Simulation summary

crystal	symmetry	case	theory	remark	result
CrB3	#166	-	rMS-RPBEl	-	V/N 7.5 A^3/atom
NiCo4RuTi4	#123	+1.5% isotropic strain within the (001) plane	GGA-PBEsol	-	V/N 12.6 A^3/atom
ordered TiNiSi0.5Ge0.5	#11	under an applied pressure of 8 GPa	r2SCAN meta-GGA	-	lattice parameter a 6.086 Å; unit-cell edge length b 3.627 Å; cell parameter along the c axis 6.955 Å; density 6.789 g cm⁻³; average nearest-neighbor distance ⟨dNN⟩ 2.373 Å; shortest bond length from Ni to its first coordination sphere 2.257 Å
Os2B3	#194	-	MACE-MPA-0 (machine-learned potential)	-	C44 166.2 GPa; VRH Poisson's ratio 0.289; aggregate compressional wave velocity VP 5.997 km s⁻¹; speed of sound (shear waves, polycrystal) 3.269 km s⁻¹; Debye temperature from elastic constants 513.2 K
PdCaO3	#194	-	SCAN	-	V/N 12.6 A^3/atom
Ni4Rh	I4/m	-	vdW-DF-cx	-	net magnetization 0.70 μB per atom
C10H18Br2N4S2Sn	#2	-	r2SCAN+D3(BJ)	doubtful	electron effective mass m* 2.65 m0
Al5GaSb5As	P1	-	GGA-PBEsol	-	calculated Eg^dir 0.943 eV
AuAg3Sb4Te4	#2	P-1 chemical order, 33% hetero-pairs	r2SCAN meta-GGA	doubtful: it includes the strain energy of another functional's geometry	formation energy from the elements -0.01 eV atom⁻¹
Al2Mn	#123	moments aligned in the same direction	r2SCAN meta-GGA	doubtful	highest spin moment of any atom 2.244 Bohr magnetons
W3HfN4	#12	-	r2SCAN meta-GGA	-	calculated band gap Eg 0.00 eV
AlGa4BAs6	#156	-	r2SCAN0	-	V/N 20.9 A^3/atom
MoTa2S2Se4	#156	-	r2SCAN+rVV10	-	formation energy from the elements -0.91 eV atom⁻¹
Ru4CrV5	#123	-	rev-vdW-DF2	-	D(E) averaged from about 0.2 eV below to about 0.2 eV above EF 1.234 states/eV per atom
Ti2SnBaO6	#8	-	GGA-PBEsol	doubtful: it relaxed to a cell whose proportions differ from the given one's by over 8%	electron effective mass m* 0.84 m0
palladium antimonide	#63	-	GGA-PBEsol	-	reflectivity R(λ = 589 nm) 72.14 %; refractive index at 589 nm 1.664; extinction coefficient k at 589 nm 4.098; refractive index at 193 nm 1.263; extinction coefficient k at 193 nm 2.085